crystal & space group & case & method & calculated band gap [eV] & lab value \\
\hline
NbBr₄ & Fdd2 & - & DFT-HSE06 & 1.07 & - \\
BiCs₃O₄ & I-42m & - & DFT-HSE06 & 3.37 & - \\
InRbSe₂ & C2/c & - & DFT-HSE06 & 2.61 & - \\
NbSe₂ICl & P-1 & - & DFT-HSE06 & 1.79 & - \\
La4O4S3 & Amm2 & - & DFT-HSE06 & 3.43 & - \\
GaPdCuGeSe₄ & I-4 & - & r2SCAN+rVV10 & 0.00 & - \\
Ba₃SiTeS₄ & Pnma & - & HSEsol & 3.46 & - \\
Pd3P2S8 & P-3m1 & - & DFT-r2SCAN & 1.76 & optical gap 2.2 eV (trigonal, approximate) \\
Tl3SbSe4 & I-43m & - & DFT-HSE06 & 1.01 & - \\
CoAsO₄ & Imma & spin-restricted & r2SCAN+U & 1.11 & - \\
Cu₃NaSe₂ & R3m & - & DFT-HSE06 & 0.18 & - \\
AuTlI₂ & C2/m & - & DFT-HSE06 & 3.42 & - \\